low-density a-InGaZnO$_{4}$ (ρ = 5.53 g/cm³), In atom (bonded to 5 O at 2.04 to 2.21 Å), sample 7, generated by quenching, no defect introduced / HSE06 on r2SCAN geometries (remark: such values missed their lab check, which had only other elements; a learned potential made the glass) / quadrupole coupling constant C_Q of ¹¹⁵In: 275 MHz
amorphous In-Ga-Zn-O (In:Ga:Zn = 10:1:1), In atom (bonded to 4 O; 3.11 Å from the defect) at an O vacancy (charge +2; the missing O was bonded to 3 In; nearest metals In at 2.3 Å, In at 2.3 Å, In at 2.5 Å, In at 3.1 Å and In at 3.2 Å) / r²SCAN (remark: such values missed their lab check, which had only other elements; a learned potential made the glass) / quadrupole coupling constant C_Q of ¹¹⁵In: 171 MHz / asymmetry parameter η of the electric field gradient tensor: 0.67
amorphous In2O3, In atom (bonded to 6 O; 3.81 Å from the defect) at an O vacancy holding one H (charge +1; as H on metal; the missing O was bonded to 3 In; nearest metals In at 2.2 Å, In at 2.2 Å, In at 2.3 Å, In at 3.8 Å and In at 3.8 Å) / r²SCAN (remark: such values missed their lab check, which had only other elements; a learned potential made the glass) / quadrupole coupling constant C_Q of ¹¹⁵In: 166 MHz / asymmetry parameter η of the electric field gradient tensor: 0.67
amorphous In-Ga-O with In:Ga = 3:1, In atom (bonded to 5 O; 3.77 Å from the defect) at an O vacancy (charge 0; the missing O was bonded to 3 In; nearest metals In at 1.7 Å, In at 2.0 Å, In at 2.1 Å, In at 3.7 Å and In at 3.7 Å) / HSE06 on r2SCAN geometries (remark: such values missed their lab check, which had only other elements; a learned potential made the glass; the structure isn't a minimum in HSE06; it may ionize in a larger cell) / quadrupole coupling constant C_Q of ¹¹⁵In: 149 MHz
amorphous In-Ga-Zn-O (In:Ga:Zn = 2:1:2), In atom (bonded to 6 O; 3.55 Å from the defect) at an O vacancy (charge 0; the missing O was bonded to 2 In and 2 Zn; nearest metals Zn at 1.8 Å, In at 1.9 Å, Zn at 2.2 Å, In at 2.5 Å and In at 2.9 Å) / HSE06 on r2SCAN geometries (remark: such values missed their lab check, which had only other elements; a learned potential made the glass; it may ionize in a larger cell) / quadrupole coupling constant C_Q of ¹¹⁵In: 146 MHz
amorphous In-Ga-O with In:Ga = 1:1, In atom (bonded to 6 O; 3.71 Å from the defect) at an O vacancy holding one H (charge +1; as H on metal; the missing O was bonded to 1 In and 2 Ga; nearest metals Ga at 1.8 Å, Ga at 2.2 Å, In at 2.5 Å, Ga at 2.8 Å and In at 3.6 Å) / r²SCAN (remark: such values missed their lab check, which had only other elements; a learned potential made the glass) / quadrupole coupling constant C_Q of ¹¹⁵In: 69 MHz / asymmetry parameter η of the electric field gradient tensor: 0.53
amorphous In-Ga-Zn-O (In:Ga:Zn = 3:1:2), In atom (bonded to 4 O and 1 H; to 4 O without the defect; 1.98 Å from the defect) at interstitial H (charge -1; as H on metal; nearest metals Zn at 1.7 Å, In at 2.0 Å, Ga at 2.9 Å, Zn at 2.9 Å and Zn at 3.2 Å) / LAK on r2SCAN geometries (remark: such values missed their lab check, which had only other elements; a learned potential made the glass; usually not the lowest form at this charge) / quadrupole coupling constant C_Q of ¹¹⁵In: -201 MHz
amorphous In-Ga-Zn-O (In:Ga:Zn = 5:1:6), In atom (bonded to 6 O; 3.80 Å from the defect) at an O vacancy holding one H (charge -1; as H on metal; the missing O was bonded to 1 In, 1 Ga and 1 Zn; nearest metals Ga at 1.8 Å, Zn at 2.1 Å, In at 2.7 Å, In at 3.0 Å and Zn at 3.0 Å) / r²SCAN (remark: such values missed their lab check, which had only other elements; a learned potential made the glass; it may ionize in a larger cell; metals trap two of the electrons, and in HSE06 such forms are almost never as stable as charge +1; includes a lasting rearrangement of the glass) / quadrupole coupling constant C_Q of ¹¹⁵In: -123 MHz / asymmetry parameter η of the electric field gradient tensor: 0.04
amorphous In-Zn-O with In:Zn = 1:5, In atom (bonded to 6 O at 2.13 to 2.25 Å), sample 2, generated by quenching, no defect introduced / r²SCAN (remark: such values missed their lab check, which had only other elements; a learned potential made the glass) / quadrupole coupling constant C_Q of ¹¹⁵In: 91 MHz / asymmetry parameter η of the electric field gradient tensor: 0.44
amorphous In-Ga-Zn oxide (In:Ga:Zn = 4:2:3), In atom (bonded to 4 O at 2.03 to 2.12 Å), defect-free, quenched sample 3 / r²SCAN (remark: such values missed their lab check, which had only other elements; a learned potential made the glass) / quadrupole coupling constant C_Q of ¹¹⁵In: 335 MHz / asymmetry parameter η of the electric field gradient tensor: 0.35
amorphous In-Ga-Zn-O (In:Ga:Zn = 2:1:1), In atom (bonded to 5 O; 3.53 Å from the defect) at an O vacancy (charge +2; the missing O was bonded to 2 In and 1 Zn; nearest metals In at 2.2 Å, Zn at 2.4 Å, In at 2.4 Å, In at 3.1 Å and Zn at 3.2 Å) / r²SCAN (remark: such values missed their lab check, which had only other elements; a learned potential made the glass; the sign means little, as η is near 1) / quadrupole coupling constant C_Q of ¹¹⁵In: -309 MHz / asymmetry parameter η of the electric field gradient tensor: 0.90
amorphous In-Zn-O with In:Zn = 5:1, In atom (bonded to 5 O; 2.81 Å from the defect) at an O vacancy holding one H (charge -1; as H on metal; the missing O was bonded to 3 In; nearest metals In at 1.9 Å, In at 2.0 Å, In at 2.4 Å, In at 2.7 Å and Zn at 4.0 Å) / HSE06 on r2SCAN geometries (remark: such values missed their lab check, which had only other elements; a learned potential made the glass; the structure isn't a minimum in HSE06; it may ionize in a larger cell; metals trap two of the electrons, and in HSE06 such forms are almost never as stable as charge +1) / quadrupole coupling constant C_Q of ¹¹⁵In: 252 MHz
amorphous In-Ga-Zn-O (In:Ga:Zn = 4:1:1), In atom (bonded to 6 O at 2.09 to 2.44 Å), sample 2, generated by quenching, no defect introduced / r2SCAN with semicore states (remark: such values missed their lab check, which had only other elements; a learned potential made the glass) / quadrupole coupling constant C_Q of ¹¹⁵In: 234 MHz